Simulation summary

Q: What does DFT (r2SCAN) give for a neutral vacant zinc site in tetragonal Au2 Ni1 Zn1 (space group No. 123) (32-atom cell)?
A: The average outward breathing displacement of the defect's nearest neighbours is -0.025 Å and the max. displacement of host atoms is 0.113 Å.

Task: estimate the DFT (r2SCAN) result for a neutral vacant zinc site in B2 ScZn (32-atom cell).
Answer: average outward breathing displacement of the defect's nearest neighbours -0.058 Å and max. displacement of host atoms 0.058 Å

Task: estimate the DFT (r2SCAN) result for a neutral carbon-on-boron antisite defect in tetragonal B2 C1 V5 (space group No. 140) (32-atom cell).
Answer: average outward breathing displacement of the defect's nearest neighbours -0.021 Å and max. displacement of host atoms 0.021 Å

Q: What does DFT (r2SCAN) give for a neutral Pd vacancy (next to 1 In, 7 Pd and 3 Sn) in Pd8InSn2 (space group Immm) (33-atom cell)?
A: The average outward breathing displacement of the defect's nearest neighbours is -0.046 Å and the max. displacement of host atoms is 0.107 Å.

Q: What does DFT (r2SCAN) give for a neutral vacant gold site in monoclinic Au1 Sc4 Se3 (space group No. 13) (32-atom cell)?
A: The average outward breathing displacement of the defect's nearest neighbours is -0.013 Å and the max. displacement of host atoms is 0.064 Å.

Q: What does DFT (r2SCAN) give for a neutral arsenic-on-antimony antisite defect (site 1 of 3) in monoclinic ordered GaAs0.4Sb0.6 (space group No. 8) (30-atom cell)?
A: The average outward breathing displacement of the defect's nearest neighbours is -0.133 Å and the max. displacement of host atoms is 0.136 Å.

Q: What does DFT (r2SCAN) give for a neutral vacant aluminum site in tetragonal Al1 Cu5 P1 (space group No. 123) (28-atom cell)?
A: The average outward breathing displacement of the defect's nearest neighbours is 0.024 Å and the max. displacement of host atoms is 0.062 Å.

Q: What does DFT (r2SCAN) give for a neutral platinum-on-gold antisite defect in tetragonal Au2 Pt1 (space group No. 139) (27-atom cell)?
A: The average outward breathing displacement of the defect's nearest neighbours is -0.013 Å and the max. displacement of host atoms is 0.015 Å.

Task: estimate the DFT (r2SCAN) result for a neutral Sb vacancy (site 3 of 5) in In5AlAsSb5 (space group Cm) (36-atom cell).
Answer: average outward breathing displacement of the defect's nearest neighbours -0.189 Å and max. displacement of host atoms 0.916 Å

Q: What does DFT (r2SCAN) give for a neutral vacant zinc site in hexagonal N2 Ti3 Zn1 (space group No. 194) (48-atom cell)?
A: The average outward breathing displacement of the defect's nearest neighbours is -0.019 Å and the max. displacement of host atoms is 0.051 Å.

Q: What does DFT (r2SCAN) give for a neutral vacant niobium site (site 4 of 5) in tetragonal Fe1 Nb14 W1 (space group No. 123) (32-atom cell)?
A: The average outward breathing displacement of the defect's nearest neighbours is -0.113 Å and the max. displacement of host atoms is 0.117 Å.

Task: estimate the DFT (r2SCAN) result for a neutral vacant manganese site in rhombohedral Mn1 O3 Zr1 (space group No. 161) (40-atom cell).
Answer: average outward breathing displacement of the defect's nearest neighbours 0.187 Å and max. displacement of host atoms 0.285 Å

Task: estimate the DFT (r2SCAN) result for a neutral vacant zinc site (site 1 of 2) in orthorhombic ordered Cd0.5Zn0.5S (space group No. 25) (24-atom cell).
Answer: average outward breathing displacement of the defect's nearest neighbours 0.054 Å and max. displacement of host atoms 0.152 Å

Q: What does hybrid DFT (HSE06) give for a neutral vacant oxygen site (site 2 of 3) in monoclinic Li5 Nb1 O5 (space group No. 15) (44-atom cell)?
A: The average outward breathing displacement of the defect's nearest neighbours is 0.096 Å and the max. displacement of host atoms is 0.166 Å.

Task: estimate the DFT (r2SCAN) result for a neutral vacant indium site (site 5 of 5) in triclinic ordered InAs0.75Sb0.25 (space group No. 1) (32-atom cell).
Answer: average outward breathing displacement of the defect's nearest neighbours -0.271 Å and max. displacement of host atoms 0.344 Å

Task: estimate the DFT (r2SCAN) result for a neutral vacant chromium site in orthorhombic Al4 Cr1 Hf1 (space group No. 51) (24-atom cell).
Answer: average outward breathing displacement of the defect's nearest neighbours -0.059 Å and max. displacement of host atoms 0.272 Å